DFT (PBEsol) predicts that the band of the Si-Cl stretch of Cl bonded to Si (2 modes per cell) at the reacting site after the step SiH2Cl2(g) → SiH2Cl* + Cl* (at the two atoms of one dimer (bare Si and bare Ge)) on otherwise H-covered Si(001)-2×1 (2.4 nm² cell) (remark: not checked against measurements; the product may have lower forms; rough, from few k-points) has an IIR per cell (in-plane, x + y) of 29 km/mol.
rev-vdW-DF2 predicts that the band of the bend of OH bonded to Si (mixed with the rock of CH3 bonded to N; the highest in wavenumber of 3 such; one mode per cell) at the reacting site before the step O-H* + O-SiMe2(NMe2)* → (O)2SiMe2* + HNMe2 (earlier: SiMe2(NMe2)2 binds at O-H and loses NMe2 as HNMe2) on SiO2 (amorphous, surface OH: 4.1 nm⁻²) (1.5 nm² cell) (remark: not checked against measurements; one small patch, and a learned potential made the glass) has an out-of-plane IR intensity per cell of 4.8 km/mol.